At the r2SCAN level, Co3FeHf2 [R-3m] shows a Ranganathan–Ostoja-Starzewski anisotropy index of 0.24.
According to r2SCAN, InMgBa6 [I4/mmm] has a Ranganathan–Ostoja-Starzewski anisotropy index of 0.27.
At the r2SCAN level, Zr4CuSi [P4/mcc] shows a Ranganathan–Ostoja-Starzewski anisotropy index of 0.40.
At the r2SCAN level, Ru4Zr5Mg [P4/mmm] shows a Ranganathan–Ostoja-Starzewski anisotropy index of 0.66.
At the r2SCAN level, Sn4PdRh3Sr2 [P-4m2] shows a Ranganathan–Ostoja-Starzewski anisotropy index of 1.0.
According to r2SCAN, IrRh4Y5 [P4/mmm] has a Ranganathan–Ostoja-Starzewski anisotropy index of 0.16.
At the r2SCAN level, Sn2Sc6N [Fm-3m] shows a Ranganathan–Ostoja-Starzewski anisotropy index of 1.5.
According to r2SCAN, Mg4LaBa3 [P4/mmm] has a Ranganathan–Ostoja-Starzewski anisotropy index of 1.8.
According to r2SCAN, Co2Mg2Ge [P4/mbm] has a Ranganathan–Ostoja-Starzewski anisotropy index of 0.49.
According to r2SCAN, V5Ni [Cmmm] has a Ranganathan–Ostoja-Starzewski anisotropy index of 0.30.
At the r2SCAN level, Cu3Rh4 [I4/mmm] shows a Ranganathan–Ostoja-Starzewski anisotropy index of 1.2.
At the r²SCAN+rVV10 level, Bi2CuPtBa [P21/m] shows a Ranganathan–Ostoja-Starzewski anisotropy index of 0.78.
According to r2SCAN, TiV2Cr [Immm] has a Ranganathan–Ostoja-Starzewski anisotropy index of 0.27.
At the r2SCAN level, Al3Ga8In3 [Immm] shows a Ranganathan–Ostoja-Starzewski anisotropy index of 0.65.
At the r2SCAN level, CrCo2Te6 [R3] shows a Ranganathan–Ostoja-Starzewski anisotropy index of 0.14.
At the r2SCAN level, Ni2MnAl [I4/mmm] shows a Ranganathan–Ostoja-Starzewski anisotropy index of 3.8.
At the r²SCAN+U level, NiMn2O6 [P-31m] shows a Ranganathan–Ostoja-Starzewski anisotropy index of 0.45.
According to r2SCAN, Ga2Rh4La3Si2 [Immm] has a Ranganathan–Ostoja-Starzewski anisotropy index of 0.26.
According to r2SCAN, Sc3HfCu2 [P4/mmm] has a Ranganathan–Ostoja-Starzewski anisotropy index of 0.06.
At the r2SCAN level, Ir3RhLa2P4 [P-4m2] shows a Ranganathan–Ostoja-Starzewski anisotropy index of 0.18.
According to r2SCAN, Nb9Te8 [P1] has a Ranganathan–Ostoja-Starzewski anisotropy index of 1.6.
According to r²SCAN+rVV10, IrLa6Te5 [C2/m] has a Ranganathan–Ostoja-Starzewski anisotropy index of 0.94.
According to r2SCAN, Y3Ag4Sn2Si2 [Immm] has a Ranganathan–Ostoja-Starzewski anisotropy index of 1.2.
According to r2SCAN, Pt3Pd2Rh [P4/mmm] has a Ranganathan–Ostoja-Starzewski anisotropy index of 0.73.
At the r2SCAN level, PtNiV [Pmmm] shows a Ranganathan–Ostoja-Starzewski anisotropy index of 1.0.
At the r2SCAN level, MnWNb2 [P4/mmm] shows a Ranganathan–Ostoja-Starzewski anisotropy index of 0.61.
At the r2SCAN level, GaCaF6 [Fm-3m] shows a Ranganathan–Ostoja-Starzewski anisotropy index of 15.
At the r²SCAN+rVV10 level, CrAsTe4 [P2/m] shows a Ranganathan–Ostoja-Starzewski anisotropy index of 1.9.
At the r2SCAN level, In6AgSr [P4/mmm] shows a Ranganathan–Ostoja-Starzewski anisotropy index of 0.13.
According to r2SCAN, NaBa3Os2O9 [P63/mmc] has a Ranganathan–Ostoja-Starzewski anisotropy index of 0.22.
At the r2SCAN level, ZnW4V5 [P4/mmm] shows a Ranganathan–Ostoja-Starzewski anisotropy index of 0.29.
At the r²SCAN+U level, VErO3 [Pnma] shows a Ranganathan–Ostoja-Starzewski anisotropy index of 0.10.